{"compound": "amorphous In-Ga oxide (In:Ga = 2:1)", "system": "In atom (neighbours O at 2.10, 2.11, 2.17, 2.27 and 2.35 Å; H at 1.89 Å; nearest metal Ga at 3.16 Å; 1.89 Å from the defect) at an O vacancy holding one H (charge +1; as H on metal; the missing O was bonded to 3 In and 1 Ga; nearest metals In at 2.2 Å, In at 2.2 Å, In at 2.2 Å, Ga at 2.3 Å and Ga at 4.0 Å)", "method": "HSE06 on r2SCAN geometries", "remark": "such values missed their lab check, which had only other elements; a learned potential made the glass; the sign means little, as η is near 1", "indium-115 quadrupolar coupling C_Q [MHz]": -181, "asymmetry η_Q of the quadrupole coupling tensor": 0.92}
{"compound": "amorphous ternary oxide containing indium and zinc in a mole ratio of 5 to 1", "system": "In atom (bonded to 6 O; 3.62 Å from the defect) at an O vacancy (charge +2; the missing O was bonded to 4 In; nearest metals In at 2.1 Å, In at 2.4 Å, In at 2.6 Å, In at 3.1 Å and In at 3.1 Å)", "method": "HSE06 on r2SCAN geometries", "remark": "such values missed their lab check, which had only other elements; a learned potential made the glass", "indium-115 quadrupolar coupling C_Q [MHz]": -242}
{"compound": "amorphous ternary oxide containing indium and zinc in a mole ratio of 2 to 1", "system": "In atom (neighbours O at 2.06, 2.07, 2.14, 2.19 and 2.23 Å; nearest metal Zn at 3.04 Å; 2.48 Å from the defect) at an O vacancy (charge +2; the missing O was bonded to 3 In; nearest metals In at 2.0 Å, In at 2.5 Å, In at 3.4 Å, In at 3.5 Å and In at 3.7 Å)", "method": "r2SCAN", "remark": "such values missed their lab check, which had only other elements; a learned potential made the glass", "indium-115 quadrupolar coupling C_Q [MHz]": 218, "asymmetry η_Q of the quadrupole coupling tensor": 0.83}
{"compound": "amorphous phase of In-Ga-Zn-O with 2:1:3 cation stoichiometry", "system": "In atom (bonded to 5 O; 2.86 Å from the defect) at interstitial H (charge -1; as H on metal; nearest metals Ga at 1.6 Å, In at 2.1 Å, In at 2.9 Å, Zn at 3.4 Å and Ga at 3.7 Å)", "method": "r2SCAN", "remark": "such values missed their lab check, which had only other elements; a learned potential made the glass; usually not the lowest form at this charge; includes a lasting rearrangement of the glass; the sign means little, as η is near 1", "indium-115 quadrupolar coupling C_Q [MHz]": -248, "asymmetry η_Q of the quadrupole coupling tensor": 0.98}
{"compound": "amorphous ternary oxide containing indium and zinc in a mole ratio of 1 to 2", "system": "In atom (with a share of the trapped electrons; neighbours O at 2.11, 2.15, 2.26 and 2.31 Å; nearest metal In at 2.86 Å; 4.88 Å from the defect) at interstitial H (charge -1; as a hydroxyl; nearest metals Zn at 2.2 Å, Zn at 2.2 Å, Zn at 2.6 Å, In at 2.7 Å and In at 2.9 Å)", "method": "HSE06 on r2SCAN geometries", "remark": "such values missed their lab check, which had only other elements; a learned potential made the glass; it may ionize in a larger cell; metals trap two of the electrons, and in HSE06 such forms are almost never as stable as charge +1; the sign means little, as η is near 1", "indium-115 quadrupolar coupling C_Q [MHz]": -197, "asymmetry η_Q of the quadrupole coupling tensor": 0.94}
{"compound": "amorphous phase of In-Ga-Zn-O with 1:3:6 cation stoichiometry", "system": "In atom (bonded to 5 O; 3.62 Å from the defect) at an O vacancy (charge +2; the missing O was bonded to 1 Ga and 2 Zn; nearest metals Zn at 2.3 Å, Zn at 2.4 Å, Ga at 2.5 Å, Zn at 2.9 Å and Ga at 3.0 Å)", "method": "LAK on r2SCAN geometries", "remark": "such values missed their lab check, which had only other elements; a learned potential made the glass", "indium-115 quadrupolar coupling C_Q [MHz]": 171}
{"compound": "amorphous phase of In-Ga-Zn-O with 1:4:1 cation stoichiometry", "system": "In atom (bonded to 5 O at 2.07 to 2.17 Å), defect-free quenched configuration #5", "method": "LAK on r2SCAN geometries", "remark": "such values missed their lab check, which had only other elements; a learned potential made the glass", "indium-115 quadrupolar coupling C_Q [MHz]": -200}
{"compound": "amorphous In-Ga-Zn oxide (In:Ga:Zn = 2:1:2)", "system": "In atom (bonded to 5 O at 2.09 to 2.26 Å), defect-free, quenched sample 7", "method": "r2SCAN with semicore states", "remark": "such values missed their lab check, which had only other elements; a learned potential made the glass", "indium-115 quadrupolar coupling C_Q [MHz]": 162}
{"compound": "amorphous phase of In-Ga-Zn-O with 10:1:1 cation stoichiometry", "system": "In atom (bonded to 5 O; 4.00 Å from the defect) at interstitial H (charge -1; as a hydroxyl; nearest metals In at 2.6 Å, In at 2.6 Å, In at 2.7 Å, In at 2.8 Å and In at 3.1 Å)", "method": "r2SCAN", "remark": "such values missed their lab check, which had only other elements; a learned potential made the glass; it may ionize in a larger cell; metals trap two of the electrons, and in HSE06 such forms are almost never as stable as charge +1", "indium-115 quadrupolar coupling C_Q [MHz]": 263, "asymmetry η_Q of the quadrupole coupling tensor": 0.38}
{"compound": "amorphous phase of In-Ga-Zn-O with 2:3:1 cation stoichiometry", "system": "In atom (bonded to 5 O; 2.65 Å from the defect) at interstitial H (charge -1; as a hydroxyl; nearest metals Ga at 2.5 Å, In at 2.7 Å, In at 2.8 Å, In at 3.0 Å and Ga at 3.0 Å)", "method": "LAK on r2SCAN geometries", "remark": "such values missed their lab check, which had only other elements; a learned potential made the glass; it may ionize in a larger cell; metals trap two of the electrons, and in HSE06 such forms are almost never as stable as charge +1; the sign means little, as η is near 1", "indium-115 quadrupolar coupling C_Q [MHz]": 195}
{"compound": "amorphous InGaZnO4 (cooled at 270 K/ps)", "system": "In atom (with a share of the trapped electrons; neighbours O at 2.10, 2.14, 2.26, 2.29 and 2.61 Å; nearest metal Zn at 2.87 Å; 1.84 Å from the defect) at an O vacancy with one H 2.3 Å away (charge -1; as H on metal; the missing O was bonded to 2 In and 2 Zn; the metals nearest to the vacant site are Zn at 1.6 Å, In at 1.8 Å, Zn at 1.9 Å, In at 2.3 Å and Ga at 3.4 Å)", "method": "LAK on r2SCAN geometries", "remark": "such values missed their lab check, which had only other elements; a learned potential made the glass; it may ionize in a larger cell; metals trap two of the electrons, and in HSE06 such forms are almost never as stable as charge +1", "indium-115 quadrupolar coupling C_Q [MHz]": 326, "asymmetry η_Q of the quadrupole coupling tensor": 0.78}
{"compound": "amorphous In-Ga oxide (In:Ga = 3:1)", "system": "In atom (bonded to 6 O at 2.05 to 2.34 Å), defect-free, quenched sample 5", "method": "r2SCAN with semicore states", "remark": "such values missed their lab check, which had only other elements; a learned potential made the glass", "indium-115 quadrupolar coupling C_Q [MHz]": -143}
{"compound": "amorphous ternary oxide containing indium and gallium in a mole ratio of 1 to 1", "system": "In atom (with a share of the trapped electrons; neighbours O at 2.07, 2.14, 2.15 and 2.61 Å; nearest metal Ga at 2.65 Å; 1.69 Å from the defect) at an O vacancy with one H 3.2 Å away (charge -1; as H on metal; the missing O was bonded to 1 In and 2 Ga; the metals nearest to the vacant site are In at 1.7 Å, Ga at 1.7 Å, Ga at 2.2 Å, Ga at 2.6 Å and Ga at 3.5 Å)", "method": "LAK on r2SCAN geometries", "remark": "such values missed their lab check, which had only other elements; a learned potential made the glass; metals trap two of the electrons, and in HSE06 such forms are almost never as stable as charge +1; includes a lasting rearrangement of the glass", "indium-115 quadrupolar coupling C_Q [MHz]": -242, "asymmetry η_Q of the quadrupole coupling tensor": 0.34}
{"compound": "amorphous phase of In-Ga-Zn-O with 3:1:2 cation stoichiometry", "system": "In atom (with a share of the trapped electrons; neighbours O at 2.08, 2.12, 2.19, 2.20 and 2.34 Å; nearest metal Ga at 3.07 Å; 2.19 Å from the defect) at an O vacancy with one H 4.4 Å away (charge -1; as H on metal; the missing O was bonded to 3 In; the metals nearest to the vacant site are In at 1.5 Å, In at 2.2 Å, Ga at 2.5 Å, In at 2.7 Å and In at 3.5 Å)", "method": "HSE06 on r2SCAN geometries", "remark": "such values missed their lab check, which had only other elements; a learned potential made the glass; it may ionize in a larger cell; metals trap two of the electrons, and in HSE06 such forms are almost never as stable as charge +1; includes a lasting rearrangement of the glass", "indium-115 quadrupolar coupling C_Q [MHz]": -301, "asymmetry η_Q of the quadrupole coupling tensor": 0.40}
{"compound": "amorphous phase of In-Ga-Zn-O with 3:2:1 cation stoichiometry", "system": "In atom (bonded to 5 O; 3.11 Å from the defect) at interstitial H (charge -1; as a hydroxyl; nearest metals Ga at 2.5 Å, In at 2.6 Å, Zn at 2.6 Å, Zn at 3.0 Å and In at 3.1 Å)", "method": "r2SCAN", "remark": "such values missed their lab check, which had only other elements; a learned potential made the glass; it may ionize in a larger cell; metals trap two of the electrons, and in HSE06 such forms are almost never as stable as charge +1; includes a lasting rearrangement of the glass", "indium-115 quadrupolar coupling C_Q [MHz]": -174, "asymmetry η_Q of the quadrupole coupling tensor": 0.74}
{"compound": "amorphous phase of In-Ga-Zn-O with 1:2:1 cation stoichiometry", "system": "In atom (bonded to 6 O; 2.78 Å from the defect) at interstitial H (charge -1; as H on metal; nearest metals Ga at 1.6 Å, Zn at 2.1 Å, In at 2.8 Å, Zn at 3.0 Å and Zn at 3.2 Å)", "method": "r2SCAN", "remark": "such values missed their lab check, which had only other elements; a learned potential made the glass; usually not the lowest form at this charge; the sign means little, as η is near 1", "indium-115 quadrupolar coupling C_Q [MHz]": -105, "asymmetry η_Q of the quadrupole coupling tensor": 0.95}